Calculations on Zn$_2$STe (P3m1) (-1.5% equibiaxial strain in (11$\bar{2}$0)) with PBE+D3(BJ) yield a strain energy of 3.750 meV/atom and a mean in-plane stress σ$_∥$ (positive = tensile) of -1.617 GPa. Calculations on CdZnTe$_2$ (P3m1) (-1.5% equibiaxial strain in (0001)) with DFT-LDA yield a strain energy of 3.957 meV/atom and a mean in-plane stress σ$_∥$ (positive = tensile) of -1.417 GPa. Calculations on GaAlNAs (P3m1) ([11$\bar{2}$0] axis strained uniaxially by -1.2%) with MACE-MPA-0 (machine-learned potential) yield a strain energy of 0.707 meV/atom and a uniaxial tensile stress (negative in compression) of -1.152 GPa. With PET-MAD-S 1.6+D3(BJ) (machine-learned potential), we obtain for Ga3AlSb4 (Pmm2) (+1.5% uniaxial strain along [010], other dimensions held) a strain energy of 1.927 meV/atom and a uniaxial tensile stress (negative in compression) of 1.397 GPa. With PET-OMAD-S (machine-learned potential), we obtain for Fe2Si3 (P-4c2) (+1.5% biaxial strain in the (001) plane) a strain energy of 6.467 meV/atom and a mean in-plane stress σ$_∥$ (positive = tensile) of 5.785 GPa. With CHGNet 0.3.0 (machine-learned potential), we obtain for BaCoSO (Cmcm) (+2.25% uniaxial strain along [010], other dimensions held) a strain energy of 1.290 meV/atom and a uniaxial tensile stress (negative in compression) of 0.923 GPa. Calculations on MgZn4O5 (R-3m) (-1.5% biaxial strain in the (0001) plane, other dimensions held) with DFT (r2SCAN) yield a strain energy of 6.319 meV/atom and a mean in-plane stress σ$_∥$ (positive = tensile) of -7.124 GPa. With rigid-ion Morse (force field), we obtain for clinopyroxene MgGeO$_3$ ([001] axis strained uniaxially by +3%) a strain energy of -3.441 meV/atom and a uniaxial tensile stress (negative in compression) of -1.980 GPa. With DFT (r2SCAN), we obtain for Ga$_5$As$_4$Sb (R3m) ([0001] axis strained uniaxially by +2.4%) a strain energy of 5.034 meV/atom and a uniaxial tensile stress (negative in compression) of 2.943 GPa. Calculations on Sn5SiGe6 (P31m) (+2% biaxial strain in the (0001) plane) with DFT (PBE) (remark: doubtful) yield a strain energy of 7.782 meV/atom. Calculations on Zn$_2$SnO$_4$ (Pbam) (+1% biaxial strain parallel to (001), zero out-of-plane strain) with rigid-ion Morse (force field) yield a strain energy of 2.561 meV/atom and a mean in-plane stress σ$_∥$ (positive = tensile) of 3.519 GPa. With MEAM (force field), we obtain for Zr$_2$Ag (I4/mmm) ([100] axis strained uniaxially by +2%) a strain energy of 1.098 meV/atom and a uniaxial tensile stress (negative in compression) of 0.718 GPa. Calculations on olivine-type MgAl$_2$S$_4$ (+0.75% equibiaxial strain in (010)) with DFT (PBEsol) yield a strain energy of 0.918 meV/atom and a mean in-plane stress σ$_∥$ (positive = tensile) of 1.070 GPa. With MACE-MPA-0 (machine-learned potential), we obtain for Li$_3$PS$_4$ (I$\bar{4}$2m) (+0.75% equibiaxial strain in (110)) a strain energy of 0.320 meV/atom and a mean in-plane stress σ$_∥$ (positive = tensile) of 0.344 GPa. With PET-OMat-S (machine-learned potential), we obtain for MgZn$_2$O$_3$ (Cmc2$_1$) ([010] axis strained uniaxially by -0.8%) a strain energy of 0.289 meV/atom and a uniaxial tensile stress (negative in compression) of -0.950 GPa. With DFT (PBEsol), we obtain for 10H-ZnS ([11$\bar{2}$0] axis strained uniaxially by +3%) a strain energy of 4.597 meV/atom and a uniaxial tensile stress (negative in compression) of 2.714 GPa. Calculations on CdHgZn$_2$S$_4$ (P3m1) (+2% equibiaxial strain in (10$\bar{1}$0)) with Stillinger-Weber (force field) yield a strain energy of 7.142 meV/atom and a mean in-plane stress σ$_∥$ (positive = tensile) of 2.455 GPa. Calculations on TaWC$_2$ (R$\bar{3}$m) ([0001] axis strained uniaxially by +1.2%) with PET-OMat-S (machine-learned potential) yield a strain energy of 1.918 meV/atom and a uniaxial tensile stress (negative in compression) of 4.552 GPa. Calculations on CsTlCl$_3$ (Fm$\bar{3}$m) ([110] axis strained uniaxially by +2%) with PET-OMAD-S (machine-learned potential) yield a strain energy of 0.392 meV/atom and a uniaxial tensile stress (negative in compression) of 0.187 GPa. With PET-OMAD-S (machine-learned potential), we obtain for In$_2$GaAs$_3$ (I$\bar{4}$m2) (+3% biaxial strain parallel to (001), zero out-of-plane strain) a strain energy of 16.46 meV/atom and a mean in-plane stress σ$_∥$ (positive = tensile) of 3.170 GPa. Calculations on calcite CaCO$_3$ (R$\bar{3}$c) ([1$\bar{1}$00]–[0001] shear strain: +0.75%) with DFT (PBE) yield a strain energy of 0.069 meV/atom and a shearing stress (τ) of 0.236 GPa. With DFT (PBEsol), we obtain for MgZn3O4 (P3m1) (+2% uniaxial strain along [0001]) a strain energy of 1.907 meV/atom and a uniaxial tensile stress (negative in compression) of 2.795 GPa. With DFT-LDA, we obtain for an atomically thin sheet of SnGeSeTe (in-plane uniaxial ε = +0.8%, ⊥ shortest lattice translation) a strain energy of 0.129 meV/atom and a σ$_{2D}$ (uniaxial, tensile positive) of 0.155 N/m. Calculations on TeSe (P3$_2$21) (+1.6% biaxial strain parallel to (0001), zero out-of-plane strain) with PET-OMat-S+D3(BJ) (machine-learned potential) yield a strain energy of 2.621 meV/atom and a mean in-plane stress σ$_∥$ (positive = tensile) of 0.908 GPa. Calculations on BaSrZr2O6 (Pmm2) (+1.2% uniaxial strain along [001]) with MACE-MPA-0 (machine-learned potential) yield a strain energy of 1.166 meV/atom and a uniaxial tensile stress (negative in compression) of 1.940 GPa. With SevenNet-l3i5 (machine-learned potential), we obtain for TiVSi$_4$ (Amm2) (+1.2% equibiaxial strain in (010)) a strain energy of 1.973 meV/atom and a mean in-plane stress σ$_∥$ (positive = tensile) of 1.889 GPa. Calculations on Pb3ZrTi2O9 (Pm) (+1.5% shear strain between [100] and [010]) with DFT (PBEsol) yield a strain energy of 0.344 meV/atom and a shearing stress (τ) of 0.679 GPa. Calculations on Ti4VCN4 (Immm) (-1.5% biaxial strain in the (001) plane) with GFN1-xTB (tight binding) yield a strain energy of 5.209 meV/atom and a mean in-plane stress σ$_∥$ (positive = tensile) of -6.779 GPa. With DFT (PBE), we obtain for an atomically thin sheet of PtSe$_2$ (in-plane strain: -1%, biaxial) a strain energy of 2.407 meV/atom and an average in-plane stress σ$_{2D}$ (+ tensile, − compressive) of -0.941 N/m. With r2SCAN+D4, we obtain for MgZnCl$_4$ (C2/m) (+1.6% equibiaxial strain in (100)) (remark: doubtful: it includes the strain energy of another functional's geometry) a strain energy of 3.741 meV/atom. Calculations on an atomically thin sheet of VCl$_3$ (in-plane strain: +2.4%, biaxial) with SevenNet-0 (machine-learned potential) yield a strain energy of 2.985 meV/atom and an average in-plane stress σ$_{2D}$ (+ tensile, − compressive) of 0.489 N/m. With PBE+D3(BJ), we obtain for Al4TeSeS2 (P3m1) (+2% uniaxial strain along [11-20]) a strain energy of 2.372 meV/atom and a uniaxial tensile stress (negative in compression) of 1.620 GPa.